First-principles data

Within r2SCAN+rVV10, Cs3Sr2CaBr9 [P-3m1] is found to have a Cs 5p orbital occupancy per atom of 6.0, a Cs 5p-band center vs. VBM (occupied states) of -6.72 eV, a Br 4p orbital occupancy per atom of 5.8 and a Br 4p-band center vs. VBM (occupied states) of -0.94 eV.
Within r2SCAN meta-GGA, Ba<sub>4</sub>PdBi [C2/c] is found to have a Bi 6p orbital occupancy per atom of 4.9 and a centre of gravity of the occupied Bi 6p states with respect to the Fermi energy of -2.01 eV.